First-principles data

DFT (r2SCAN) predicts that CaMg2Ni9 (R-3m) has a formation energy of -0.13 eV/atom. rev-vdW-DF2 predicts that AsHBr2 (Cmc21) has a formation energy of -0.24 eV/atom.